First-principles data

In4 Li1 Y5 (P4/mmm) by r2SCAN => volume 26.2 Å³ per atom
Ag2 Ba3 Bi4 (C2/m) by HISS => volume 35.8 Å³ per atom
Sn6S5 (C2/m), +1.6% uniaxial strain along [001] by PBEsol => volume 23.7 Å³ per atom
As1 La3 S3 (P2_1/m), -0.8% uniaxial strain along [001] by HSE06 => volume 28.9 Å³ per atom
Ta5 Ti3 (Im-3m) by optB86b-vdW => volume 17.4 Å³ per atom
CsPH (C2/m) by PBEsol => volume 25.6 Å³ per atom
Cd3 Mg1 S2 Te2 (R3m) by WC => volume 29.1 Å³ per atom
Na1 Sc1 Te2 (R-3m) by LDA => volume 26.9 Å³ per atom